Computed values

[PBEsol] geikielite (MgTiO3) in R-3, (11-20)-oriented surface, thickness t = 10.2 Å (remark: doubtful: it includes the strain energy of another functional's geometry): surface energy = 1.52 J/m²
[PBE] cotunnite HfO2(0 0 1) slab in Pnma, thickness t = 9.8 Å: surface energy = 0.83 J/m²
[PBE] argutite (GeO2), (0 0 1)-oriented surface, thickness t = 4.4 Å: surface energy = 2.16 J/m²
[PET-OMat-S (machine-learned potential)] Nb2VCN2(0 0 1) slab in I4/mmm, thickness t = 13.4 Å: surface energy = 0.26 J/m²
[r2SCAN] C54 TiGe2(0 1 0) slab in Fddd, thickness t = 13.0 Å (remark: doubtful: it includes the strain energy of another functional's geometry): surface energy = 1.31 J/m²
[PBEsol] ordered Sc0.8In0.2N(0 1 0) slab in Immm, thickness t = 6.8 Å: surface energy = 1.22 J/m²
[BKS (force field)] α-quartz SiO2(0001) slab in P3121, thickness t = 5.5 Å: surface energy = 3.59 J/m² [expt.: SiO2 (quartz, P3121): mean surface energy = 0.78 J/m² (powder)]
[PBE] beta-Ga2O3 in C2/m, (100) surface, 17.9 Å film (remark: doubtful: it includes the strain energy of another functional's geometry): surface energy = 0.48 J/m²
[SevenNet-l3i5 (machine-learned potential)] W2GeSi3 in Amm2, (010) surface, 6.9 Å film: surface energy = 1.63 J/m²
[MACE-MPA-0 (machine-learned potential)] MgCdSe2 in I-42d, (110) surface, 4.2 Å film: surface energy = 0.30 J/m²
[PET-OMAD-S (machine-learned potential)] CdSnAs2(11-20) slab in R-3m, thickness t = 7.9 Å: surface energy = 0.58 J/m²
[PET-OMat-S (machine-learned potential)] CaLa5(0 1 0) slab in C2/m, thickness t = 3.8 Å: surface energy = 0.83 J/m²
[WC] ordered Cs0.5Rb0.5H(11-20) slab in R-3m, thickness t = 6.6 Å (remark: doubtful: it includes the strain energy of another functional's geometry): surface energy = 0.24 J/m²
[PET-MAD-S 1.6+D3(BJ) (machine-learned potential)] ordered ZnSe0.4Te0.6(11-20) slab in R3m, thickness t = 8.4 Å: surface energy = 0.47 J/m²
[LDA] TiAl2 in Cmmm, (100) surface, 3.9 Å film (remark: doubtful: it includes the strain energy of another functional's geometry): surface energy = 2.03 J/m²
[PBEsol] ordered In0.6Al0.4P0.2As0.8(11-20) slab in R3m, thickness t = 8.4 Å (remark: doubtful: it includes the strain energy of another functional's geometry): surface energy = 0.62 J/m²
[PBE] θ-TaN(11-20) slab, thickness t = 4.4 Å (remark: doubtful: it includes the strain energy of another functional's geometry): surface energy = 3.24 J/m²
[CHGNet 0.3.0 (machine-learned potential)] ordered MgSe0.4Te0.6(1 0 0) slab in C2/m, thickness t = 4.6 Å: surface energy = 0.17 J/m²
[MACE-MPA-0 (machine-learned potential)] Ni2Si(1 1 0) slab in Fm-3m, thickness t = 16.9 Å: surface energy = 1.59 J/m²
[PET-MAD-S 1.6 (machine-learned potential)] FeSi-type CoSi(0 0 1) slab, thickness t = 8.9 Å: surface energy = 2.06 J/m²
[Stillinger-Weber (force field)] Cd6S3TeSe2(10-10) slab in P31m, thickness t = 19.5 Å: surface energy = 0.80 J/m²
[PBE+D3(BJ)] AlBiO3(11-20) slab in R-3, thickness t = 7.6 Å (remark: doubtful: it includes the strain energy of another functional's geometry): surface energy = 1.01 J/m²
[MACE-MPA-0+D3(BJ) (machine-learned potential)] hexagonal Li3P(10-10) slab, thickness t = 14.6 Å: surface energy = 1.77 J/m²
[PET-OMat-S (machine-learned potential)] Fe2SeTe in P-6m2, (11-20) surface, 8.0 Å film: surface energy = 0.15 J/m²
[LDA] PtSn4(0 0 1) slab in Ccce, thickness t = 9.6 Å: surface energy = 0.88 J/m²
[PBEsol] Ga3AsSb2(1 0 0) slab in I-4m2, thickness t = 8.4 Å: surface energy = 0.57 J/m²
[r2SCAN] IrO2(1 1 0) slab in Pa-3, thickness t = 6.9 Å: surface energy = 2.25 J/m²
[PET-OMat-S (machine-learned potential)] Cs3HBr2(11-20) slab in P-6m2, thickness t = 7.3 Å: surface energy = 0.14 J/m²
[SevenNet-l3i5 (machine-learned potential)] beta-Si3N4(0001) slab, thickness t = 5.9 Å: surface energy = 2.62 J/m² [expt.: Si3N4 (phase not stated): mean surface energy = 1.8 J/m² (clean powder surface)]
[PET-OMAD-S (machine-learned potential)] Ga2CS(11-20) slab in R3m, thickness t = 10.5 Å: surface energy = 1.02 J/m²
[PBE] Na2PS3(1 1 0) slab in C2/m, thickness t = 5.6 Å (remark: doubtful: it includes the strain energy of another functional's geometry): surface energy = 0.15 J/m²
[PBE] α-Ta2C(11-20) slab in P-3m1, thickness t = 7.7 Å (remark: doubtful: it includes the strain energy of another functional's geometry): surface energy = 3.56 J/m²